{"formula": "Fe6GaGe", "sg": "P-6m2", "xc": "r2SCAN meta-GGA", "formation energy [eV/atom]": -0.07}
{"formula": "Rb2SrSn2S4", "sg": "C2/m", "xc": "r2SCAN+rVV10", "formation energy [eV/atom]": -1.27}